Simulation summary

We ran r2SCAN+rVV10 on tBuOH adsorbed on Ru(0001), with a quarter layer of O in hcp hollows (2×2) (0.99 intact molecules per nm²) and found that its shortest interfacial O-Ru bond, adsorbate O to substrate Ru is 2.23 Å, its shortest hydrogen-to-acceptor distance, O-H···O, with the H from the adsorbate is 2.01 Å, its largest change in C–O bond distance upon adsorption is 0.039 Å and its largest change in O–H bond distance upon adsorption is 0.011 Å.